Within SOGGA, Nb2TaC3 [Immm, no. 71] is found to have a density of states within about 0.2 eV of the Fermi energy of 0.326 states/eV per atom. Within DFT-LDA, Li2MgHgBi2 [P-4m2] is found to have a ΔHf of -0.34 eV per atom. Within r²SCAN+rVV10, LaYCu2O4 [P-3m1, no. 164] is found to have a calculated direct gap Eg,dir of 2.930 eV. carbon diselenide [Pa-3, no. 205] was studied in DD-r²SCANH, where its calculated direct gap Eg,dir equals 4.940 eV.